- interstitial O at the coincidence interface of Al-terminated θ-CuAl2(001) with two sheets of graphene, most stable site, one solute atom per 1.08 nm², matched at 3:20 surface cells, rotated by 15°, graphene strained by 3.5% and -0.4%: r²SCAN+rVV10 (remark: an idealized interface, with no sites tried inside the graphene) smallest O-Al spacing around the O solute 1.82 Å, site volume of the O solute from Voronoi tessellation 13.5 Å3